Within r2SCAN, Ba4C2N4Br2ICl (space group P1) is found to have an energy of mixing from Ba2CN2BrI and Ba2CN2BrCl in the Cm structure of 4.604 meV/atom.